HISS predicts that interstitial H in amorphous In-Ga-Zn-O with an In:Ga:Zn atomic ratio of 2:3:1 (sample #8, 174 atoms) (remark: a learned potential made the glass; not checked against measurements) has an E_CBM − ε(+1/-1) for the lowest-energy site at each q (hydride only at q = -1) of -0.44 eV and an energy separation EC − ET for the +1/-1 transition between the lowest-energy sites of the two charge states of -0.15 eV.

rev-vdW-DF2 gives a 180°-twisted heterobilayer of SnSe₂ atop HfSe₂ with the stacking sequence AbC BaC (stacking sequence read from the bottom up, capital letters denote anions, lattice-matched by strain) (remark: not checked against measurements; sensitive to the choice of valence shells) an energy difference relative to the AbC AcB stacking configuration of 11.26 meV per unit cell and a vertical distance between the nearest atomic planes of adjacent layers of 3.118 Å.

HSE06 (partly with r2SCAN force constants) + T-matrix and Boltzmann transport predicts that Cr replacing Ge in zinc-blende GeSi in F-43m, no. 216 (ordered host lattice, charge-neutral defect with 2 unpaired electron spins, N_defect = 1 x 10^20 cm^-3) (remark: the same calculation in r2SCAN missed its lab check; leaves out scattering by the defect's spin or reorientation; from a small supercell, whose images affect the defect strongly; the real, disordered material conducts heat much less well) has an average phonon-defect scattering rate at 0.5 THz due to force-constant changes only of 0.033 ns⁻¹, an average phonon-defect scattering rate at 1 THz due to force-constant changes only of 0.57 ns⁻¹, an average phonon-defect scattering rate at 1.5 THz due to force-constant changes only of 3.7 ns⁻¹, an average phonon-defect scattering rate at 2 THz due to force-constant changes only of 32 ns⁻¹, an average phonon-defect scattering rate at 3 THz due to force-constant changes only of 92 ns⁻¹ and an average phonon-defect scattering rate at 4 THz due to force-constant changes only of 66 ns⁻¹.

ωB97M-V/C-PCM//B3LYP-D4 gives aqueous-phase Si–C scission by HF₂⁻ in the Si(CH₂SiH₃)₂F-CH₂SiH₃ cluster model of SiC or SiCO (with 3 extra explicit water molecules and 1 M etchant, via an associative route other than the lowest route identified) (remark: this method missed its lab check) an overall free-energy barrier ΔG‡ (25 °C, largest climb from the reactants or any earlier minimum) of 164.9 kJ mol⁻¹.